Calculated properties

Crystal, System, Functional, Remark, Smallest-magnitude principal value of the ⁶⁹Ga hyperfine tensor [MHz], Middle principal value of A(⁶⁹Ga) by magnitude [MHz], Principal value of A(⁶⁹Ga) with the greatest magnitude [MHz]
hexagonal GaN, "vacant Ga site adjacent to F at the N position, charge 0, spin 1/2, about C1 symmetry, nucleus: Ga with 4 N at 1.92 to 1.95 Å, 1.92 Å from the atom with the most spin", HSE06, the isotropic part lacks core polarization, -104, -107, -108